DFT results

orthorhombic hafnium zirconium niobium silicide (HfZrNb<sub>2</sub>Si<sub>4</sub>) in Pmm2, No. 25 / MACE-MPA-0 (machine-learned potential) / formation energy: -0.45 eV/atom
rock-salt VO in Fm-3m / DFT-r2SCAN (remark: not the ground state; doubtful) / formation energy: -2.02 eV/atom; vs expt.: formation enthalpy = -431.8 kJ/mol (face-centred cubic, 298 K)
tetragonal barium indium niobate in P4/mmm, No. 123 / DFT-PBEsol / formation energy: -2.64 eV/atom
SiIn in Fm-3m / DFT-r2SCAN (remark: doubtful: it includes the strain energy of another functional's geometry) / formation energy: 0.44 eV/atom
tetragonal As<sub>2</sub>F<sub>12</sub>Fe in I-42d, No. 122 / PBE+U / formation energy: -2.47 eV/atom
trigonal chromium molybdenum carbide (CrMoC) in P3m1, No. 156 / SevenNet-l3i5 (machine-learned potential) / formation energy: -0.07 eV/atom
monoclinic Hf<sub>2</sub>Se<sub>5</sub>TeZr in Cm, No. 8 / PBE+D3(BJ) / formation energy: -1.25 eV/atom
orthorhombic TaMoW<sub>2</sub> intermetallic in Pmmm, No. 47 / SCAN / formation energy: -0.10 eV/atom
rhombohedral niobium zirconium nitride (Nb<sub>3</sub>Zr<sub>2</sub>N<sub>5</sub>) in R-3m, No. 166 / DFT-PBE (remark: doubtful: it includes the strain energy of another functional's geometry) / formation energy: -1.21 eV/atom
tetragonal magnesium tin oxide (MgSnO<sub>2</sub>) in P4mm, No. 99 / PBE+D3(BJ) / formation energy: -1.81 eV/atom
rhombohedral PdPtSTe in R3m, No. 160 / DFT (LDA) (remark: doubtful: it includes the strain energy of another functional's geometry) / formation energy: -0.18 eV/atom
cubic molybdenum mononitride in F-43m, No. 216 / PBE+D3(BJ) / formation energy: -0.08 eV/atom; vs expt.: MoN (phase not stated): formation enthalpy = -70 kJ/mol